DFT results

HISS gives O-deficient site (V_O) with 2 F added, close to the a-HfO₂/a-In₂O₃ interface (a-HfO₂ side of interface 1, d = 0.0 Å) (remark: one site in one model; shallow levels aren't counted; includes a wider rearrangement of the stack) a lowest-formation-energy charge state across the whole amorphous In₂O₃ band gap of 0.00 e.